DFT results

Formula  Case  Theory  Remark  ⁷¹Ga C_Q [MHz]
amorphous In-Ga oxide (In:Ga = 1:1)  Ga atom (bonded to 5 O; 3.61 Å from the defect) at interstitial H (charge -1; as H on metal; nearest metals Ga at 1.7 Å, In at 2.0 Å, Ga at 3.3 Å, In at 3.3 Å and In at 3.4 Å)  LAK on r2SCAN geometries  such values missed their lab check; a learned potential made the glass; usually not the lowest form at this charge  21.3